Computed values

formula; space group; functional; result
Ni6CuSb; P-6m2, No. 187; DFT-r2SCAN; bulk modulus 191 GPa
SrPdIO6; C2, No. 5; DFT-r2SCAN; "electron mass (normal to the bc plane) 2.7 m_e; electron mass (along b) 4.5 m_e"
SrCaPtAg; Amm2, No. 38; DFT-r2SCAN; "reflectance (450 nm) 45 %; reflectance (550 nm) 47 %; reflectance (633 nm) 54 %; reflectance (650 nm) 53 %"
Na2YTiS4; P2/m, No. 10; DFT-r2SCAN; "other spins edge below the valence band top 1.49 eV; other spins edge above the conduction band bottom 0.44 eV"
La2Ni4PtSb3; P-4m2, No. 115; DFT-r2SCAN; energy of formation -0.7 eV/atom
KPdH2Cl8; P-1, No. 2; r²SCAN+rVV10; "effective density of valence states at 300 K 2e+20 per cm³; distance to the next valence band of its spin 0.08 eV; distance to the valence top of the other spin 0.12 eV"
Pt12AgGa3; P4/mmm, No. 123; DFT-r2SCAN; "electrons per atom (filled shells, Ga 4p) 2.1; band centre from the Fermi level (filled shells, Ga 4p) -5.03 eV"
HfTi5; P-62m, No. 189; DFT-r2SCAN; volume 18 Å³/atom